DFT results

Task: estimate the G0W0 from r²SCAN (with r²SCAN's spin-orbit coupling added) result for RbRhSe2 (R-3m).
Answer: calculated least direct gap by G0W0 with spin-orbit coupling 1.66 eV and calculated excess of the least direct gap over the band gap by G0W0 with spin-orbit coupling 0.20 eV

Task: estimate the G0W0 from r²SCAN (with r²SCAN's spin-orbit coupling added) result for SrCaTi2O6 (#40).
Answer: calculated least direct gap by G0W0 with spin-orbit coupling 3.92 eV and calculated excess of the least direct gap over the band gap by G0W0 with spin-orbit coupling 0.00 eV

Task: estimate the G0W0 from r²SCAN (with r²SCAN's spin-orbit coupling added) result for NaPb2IO6 (#14).
Answer: calculated least direct gap by G0W0 with spin-orbit coupling 4.75 eV and calculated excess of the least direct gap over the band gap by G0W0 with spin-orbit coupling 0.09 eV

Task: estimate the G0W0 from r²SCAN (with r²SCAN's spin-orbit coupling added) result for Cs2RbKI4 (#25).
Answer: calculated least direct gap by G0W0 with spin-orbit coupling 5.91 eV and calculated excess of the least direct gap over the band gap by G0W0 with spin-orbit coupling 0.00 eV

Q: What does G0W0 from r²SCAN give for CaCN2 (R-3m)?
A: The calculated least direct gap by G0W0 with spin-orbit coupling is 6.67 eV and the calculated excess of the least direct gap over the band gap by G0W0 with spin-orbit coupling is 0.70 eV.

Task: estimate the G0W0 from r²SCAN result for Li5VSi2O9 (#1).
Answer: calculated least direct gap by G0W0 with spin-orbit coupling 7.21 eV and calculated excess of the least direct gap over the band gap by G0W0 with spin-orbit coupling 0.07 eV

Q: What does G0W0 from r²SCAN (with r²SCAN's spin-orbit coupling added) give for CaBiO2Cl (Cmcm)?
A: The calculated least direct gap by G0W0 with spin-orbit coupling is 5.12 eV and the calculated excess of the least direct gap over the band gap by G0W0 with spin-orbit coupling is 0.04 eV.

Q: What does G0W0 from r²SCAN (with r²SCAN's spin-orbit coupling added) give for KAu(IO3)4 (#1)?
A: The calculated least direct gap by G0W0 with spin-orbit coupling is 4.11 eV and the calculated excess of the least direct gap over the band gap by G0W0 with spin-orbit coupling is 0.02 eV.

Task: estimate the G0W0 from r²SCAN (with r²SCAN's spin-orbit coupling added) result for elpasolite Cs2LiLaBr6.
Answer: calculated least direct gap by G0W0 with spin-orbit coupling 6.69 eV and calculated excess of the least direct gap over the band gap by G0W0 with spin-orbit coupling 0.00 eV

Task: estimate the G0W0 from r²SCAN (with r²SCAN's spin-orbit coupling added) result for Ca2AsI (#166).
Answer: calculated least direct gap by G0W0 with spin-orbit coupling 3.28 eV and calculated excess of the least direct gap over the band gap by G0W0 with spin-orbit coupling 0.40 eV

Task: estimate the G0W0 from r²SCAN (with r²SCAN's spin-orbit coupling added) result for perite (PbBiO2Cl).
Answer: calculated least direct gap by G0W0 with spin-orbit coupling 3.19 eV and calculated excess of the least direct gap over the band gap by G0W0 with spin-orbit coupling 0.02 eV

Q: What does G0W0 from r²SCAN (with r²SCAN's spin-orbit coupling added) give for KNaSb2S4 (#2)?
A: The calculated least direct gap by G0W0 with spin-orbit coupling is 2.24 eV and the calculated excess of the least direct gap over the band gap by G0W0 with spin-orbit coupling is 0.00 eV.

Task: estimate the G0W0 from r²SCAN (with r²SCAN's spin-orbit coupling added) result for NaZnPS4 (I-4).
Answer: calculated least direct gap by G0W0 with spin-orbit coupling 5.04 eV and calculated excess of the least direct gap over the band gap by G0W0 with spin-orbit coupling 0.12 eV

Q: What does G0W0 from r²SCAN (with r²SCAN's spin-orbit coupling added) give for Na6CdO4 (P42/nmc)?
A: The calculated least direct gap by G0W0 with spin-orbit coupling is 3.65 eV and the calculated excess of the least direct gap over the band gap by G0W0 with spin-orbit coupling is 0.00 eV.

Q: What does G0W0 from r²SCAN (with r²SCAN's spin-orbit coupling added) give for bastnäsite-type Y(CO3)F?
A: The calculated least direct gap by G0W0 with spin-orbit coupling is 8.13 eV and the calculated excess of the least direct gap over the band gap by G0W0 with spin-orbit coupling is 0.02 eV.

Q: What does G0W0 from r²SCAN (with r²SCAN's spin-orbit coupling added) give for Li2PtH4 (#139)?
A: The calculated least direct gap by G0W0 with spin-orbit coupling is 2.10 eV and the calculated excess of the least direct gap over the band gap by G0W0 with spin-orbit coupling is 0.00 eV.

Task: estimate the G0W0 from r²SCAN (with r²SCAN's spin-orbit coupling added) result for BaPb2S3 (#139).
Answer: calculated least direct gap by G0W0 with spin-orbit coupling 1.45 eV and calculated excess of the least direct gap over the band gap by G0W0 with spin-orbit coupling 0.00 eV

Task: estimate the G0W0 from r²SCAN (with r²SCAN's spin-orbit coupling added) result for ZrOS (#198).
Answer: calculated least direct gap by G0W0 with spin-orbit coupling 4.45 eV and calculated excess of the least direct gap over the band gap by G0W0 with spin-orbit coupling 0.70 eV

Q: What does G0W0 from r²SCAN (with r²SCAN's spin-orbit coupling added) give for CsIn3 (#119)?
A: The calculated least direct gap by G0W0 with spin-orbit coupling is 0.41 eV and the calculated excess of the least direct gap over the band gap by G0W0 with spin-orbit coupling is 0.16 eV.

Q: What does G0W0 from r²SCAN (with r²SCAN's spin-orbit coupling added) give for Pb(BF4)F (#8)?
A: The calculated least direct gap by G0W0 with spin-orbit coupling is 7.59 eV and the calculated excess of the least direct gap over the band gap by G0W0 with spin-orbit coupling is 0.26 eV.

Task: estimate the G0W0 from r²SCAN (with r²SCAN's spin-orbit coupling added) result for CsGeI3 (Amm2).
Answer: calculated least direct gap by G0W0 with spin-orbit coupling 1.29 eV and calculated excess of the least direct gap over the band gap by G0W0 with spin-orbit coupling 0.00 eV

Q: What does G0W0 from r²SCAN (with r²SCAN's spin-orbit coupling added) give for CsSbO2 (C2/c)?
A: The calculated least direct gap by G0W0 with spin-orbit coupling is 4.41 eV and the calculated excess of the least direct gap over the band gap by G0W0 with spin-orbit coupling is 0.02 eV.

Task: estimate the G0W0 from r²SCAN (without spin-orbit coupling, for such light atoms) result for CaCrO4 (I41/amd).
Answer: calculated least direct gap by G0W0 with spin-orbit coupling 4.67 eV and calculated excess of the least direct gap over the band gap by G0W0 with spin-orbit coupling 0.00 eV

Q: What does G0W0 from r²SCAN (with r²SCAN's spin-orbit coupling added) give for Ca2SbCl (#166)?
A: The calculated least direct gap by G0W0 with spin-orbit coupling is 1.68 eV and the calculated excess of the least direct gap over the band gap by G0W0 with spin-orbit coupling is 0.00 eV.